Simulation summary

Crystal	System	Theory	Remark	log10 of the rate in s⁻¹ per unoccupied site for gas-phase reactant at 1 Torr crossing the barrier at 100 °C	log10 of the rate in s⁻¹ per unoccupied site for gas-phase reactant at 1 Torr crossing the barrier at 200 °C	log10 of the rate in s⁻¹ per unoccupied site for gas-phase reactant at 1 Torr crossing the barrier at 300 °C	log10 of the rate in s⁻¹ per unoccupied site for gas-phase reactant at 1 Torr crossing the barrier at 400 °C	log10 k$_{ads}$→TS (k in s⁻¹) at 100 °C	log10 k$_{ads}$→TS (k in s⁻¹) at 200 °C
α-cristobalite SiO$_2$(101) terminated by 4.9 non-geminal single silanol groups per nm²	reaction O-Hf(MeCp)2(OMe)* + H2O → O-Hf(MeCp)(OH)(OMe)* + MeCpH (co-reactant's ligand exchange; following O-H* + Hf(MeCp)2Me(OMe) → O-Hf(MeCp)2(OMe)* + CH4; the grafted Hf is bonded to one O of the surface), surface cell area 1.63 nm²	transition-state theory on rev-vdW-DF2//r²SCAN+rVV10	r2SCAN+rVV10 missed its lab check on barriers; a higher saddle may lie on the way	-2.7	-1.7	-1.0	-0.5	-0.2	2.6